DFT results

compound; symmetry; theory; calculated band gap [eV]
OSnSr₃; No. 194; r2SCAN+rVV10; 0.50